gaseous LaCp, name: (cyclopentadienyl)lanthanum | B2GP-PLYP-D3(BJ)//ωB97X-D3(BJ) (remark: not checked against measurements; a ground state's spin is unsure) | adiabatic ionization energy 4.83 eV
gaseous ZrF3Cl, name: chlorotrifluorozirconium | PBE0-D3(BJ)//ωB97X-D3(BJ) (remark: not checked against measurements) | adiabatic ionization energy 11.84 eV | adiabatic electron affinity 0.85 eV | anion vertical detachment energy 2.06 eV